Calculated properties

crystal	symmetry	case	functional	remark	result
tetragonal lithium tetraiodoaluminate (LiAlI4)	No. 82	-	PET-OMAD-S+D3(BJ) (machine-learned potential)	-	elastic constant C44 9.85 GPa; Poisson's ratio (Hill average) 0.309; longitudinal speed of sound in a polycrystal 2.102 km/s; transverse speed of sound in a polycrystal 1.105 km/s; elastic Debye temperature 113.5 K
TiMoSi	P-62m	-	r2SCAN meta-GGA	doubtful	resistivity from phonons at 300 K (in the basal plane) 260.0 μΩ cm; resistivity from phonons at 300 K (along c) 80.39 μΩ cm; electron-phonon coupling constant λ 1.357; electrons' mean free path at 300 K 1.100 nm
rhombohedral NaLuPoTe	No. 166	2 + 2 superlattice	r2SCAN meta-GGA	-	hole mass (harmonic mean over directions) 0.280 m_e
SnGe2Si2	Cm	-	DFT (PBEsol)	without LO-TO splitting	top optical phonon 456 cm⁻¹
hexagonal Ti4GaN2S	No. 187	-	r2SCAN meta-GGA	-	computed band gap 0.0 eV
orthorhombic Zr2Co2Au	No. 71	-	DFT (PBEsol)	-	lowest optical phonon at the zone centre (negative if imaginary) 96.71 cm⁻¹
cubic MgHfIrAl	No. 216	-	PET-OMat-S (machine-learned potential)	-	longitudinal speed of sound in a polycrystal 4.676 km/s; transverse speed of sound in a polycrystal 2.437 km/s; elastic Debye temperature 318.6 K
rhombohedral Nb2Ti3Ir	No. 166	on the lattice of Zr2Ti3Ir	SCAN+rVV10	-	computed band gap 0.0 eV
hexagonal LaAu2Zn3	No. 191	on the lattice of LaRh2Zn3	r²SCAN+SOC	-	density of states within about 0.2 eV of the Fermi level 0.532 states/eV per atom
cubic boron nitride (BN)	No. 216	+3.6% uniaxial strain along [001]	PBEsol+D3	-	energy relative to the unstrained cell 17.55 meV/atom; uniaxial stress, positive in tension 26.87 GPa
monoclinic Zn3SSeTe	No. 8	+2.25% shear strain between [001] and [010]	Stillinger-Weber (force field)	-	energy relative to the unstrained cell 1.500 meV/atom; shear stress 0.906 GPa
tetragonal Mg4Au3Ga	No. 123	-	r2SCAN meta-GGA	-	density of states within about 0.2 eV of the Fermi level 0.276 states/eV per atom
tetragonal Rb2PI5	No. 107	-	DFT (PBEsol)	-	hole mass (harmonic mean over directions) 1.253 m_e
tetragonal CaCu2SiSe4	No. 121	-	HLE16	-	computed band gap 2.3 eV
monoclinic GeTi3O8	No. 10	-	r2SCAN meta-GGA	-	density 4.675 g/cm³; mean distance to the nearest neighbour 1.922 Å; lattice constant a 4.560 Å; lattice constant b 2.935 Å; lattice constant c 9.134 Å; β of the conventional cell 90.26 °
Zr2VTiSi4	Pm	-	DFT (PBEsol)	-	lowest optical phonon at the zone centre (negative if imaginary) 156.8 cm⁻¹; electron-phonon coupling constant λ 0.327; electrons' mean free path at 300 K 4.785 nm